According to PBEsol, orthorhombic BiTaSe4 [Pnna] has an optical reflectance for 589 nm light of 53.22 %, an optical constant n at 589 nm of 3.455, an extinction coefficient at 589 nm of 3.113, an optical constant n at 193 nm of 1.472 and an extinction coefficient at 193 nm of 1.637.
At the SCAN level, hexagonal strontia (SrO) [P63/mmc] (-1% isotropic strain within the (11-20) plane) shows an optical reflectance for 589 nm light of 10.87 %, an optical constant n at 589 nm of 1.984, an extinction coefficient at 589 nm of 0.000, an optical constant n at 193 nm of 1.805 and an extinction coefficient at 193 nm of 1.012. Experimentally, unstrained SrO (Fm-3m) has a refractive index of 1.867 (at 600 nm).